1. rhombohedral Ti5Zn2C3 (#166): r2SCAN meta-GGA ω_p 3.77 eV, root-mean-square Fermi velocity 4.27 ×10⁵ m/s, product of electrical resistivity ρ and carrier mean free path λ 15.5 ×10⁻¹⁶ Ω m², minimum unscreened plasma frequency 1.50 eV, largest intraband plasma frequency 4.50 eV, electrical resistivity times electron mean free path (ρ·λ) for transport along the best axis 11.1 ×10⁻¹⁶ Ω m²
2. orthorhombic Y5ScAu6 (#71): r2SCAN meta-GGA ω_p 4.54 eV, root-mean-square Fermi velocity 5.69 ×10⁵ m/s, product of electrical resistivity ρ and carrier mean free path λ 14.3 ×10⁻¹⁶ Ω m², minimum unscreened plasma frequency 4.49 eV, largest intraband plasma frequency 4.60 eV, electrical resistivity times electron mean free path (ρ·λ) for transport along the best axis 13.7 ×10⁻¹⁶ Ω m²
3. orthorhombic Ca2RuZn2 (#71): r2SCAN meta-GGA ω_p 4.34 eV, root-mean-square Fermi velocity 5.40 ×10⁵ m/s, product of electrical resistivity ρ and carrier mean free path λ 14.8 ×10⁻¹⁶ Ω m², minimum unscreened plasma frequency 2.66 eV, largest intraband plasma frequency 6.01 eV, electrical resistivity times electron mean free path (ρ·λ) for transport along the best axis 8.19 ×10⁻¹⁶ Ω m²
4. orthorhombic Ni4PtGa3 (#51): r2SCAN meta-GGA ω_p 4.09 eV, root-mean-square Fermi velocity 3.75 ×10⁵ m/s, product of electrical resistivity ρ and carrier mean free path λ 11.9 ×10⁻¹⁶ Ω m², minimum unscreened plasma frequency 3.65 eV, largest intraband plasma frequency 4.72 eV, electrical resistivity times electron mean free path (ρ·λ) for transport along the best axis 9.18 ×10⁻¹⁶ Ω m²
5. rhombohedral Ca2PtAl (#160): r²SCAN+rVV10 ω_p 4.30 eV, root-mean-square Fermi velocity 5.54 ×10⁵ m/s, product of electrical resistivity ρ and carrier mean free path λ 16.2 ×10⁻¹⁶ Ω m², minimum unscreened plasma frequency 4.05 eV, largest intraband plasma frequency 4.42 eV, electrical resistivity times electron mean free path (ρ·λ) for transport along the best axis 15.3 ×10⁻¹⁶ Ω m²
6. monoclinic Ca8PdIn2 (#12): r2SCAN meta-GGA ω_p 2.08 eV, root-mean-square Fermi velocity 2.65 ×10⁵ m/s, product of electrical resistivity ρ and carrier mean free path λ 32.6 ×10⁻¹⁶ Ω m², minimum unscreened plasma frequency 1.79 eV, largest intraband plasma frequency 2.29 eV, electrical resistivity times electron mean free path (ρ·λ) for transport along the best axis 27.5 ×10⁻¹⁶ Ω m²
7. orthorhombic Ba3Pd2Sn3 (#63): r2SCAN meta-GGA ω_p 2.42 eV, root-mean-square Fermi velocity 3.95 ×10⁵ m/s, product of electrical resistivity ρ and carrier mean free path λ 34.6 ×10⁻¹⁶ Ω m², minimum unscreened plasma frequency 1.14 eV, largest intraband plasma frequency 3.34 eV, electrical resistivity times electron mean free path (ρ·λ) for transport along the best axis 17.5 ×10⁻¹⁶ Ω m²
8. tetragonal Ca2Ir4Ga3Al (#115): r2SCAN meta-GGA ω_p 3.87 eV, root-mean-square Fermi velocity 5.82 ×10⁵ m/s, product of electrical resistivity ρ and carrier mean free path λ 19.8 ×10⁻¹⁶ Ω m², minimum unscreened plasma frequency 2.60 eV, largest intraband plasma frequency 4.37 eV, electrical resistivity times electron mean free path (ρ·λ) for transport along the best axis 15.7 ×10⁻¹⁶ Ω m²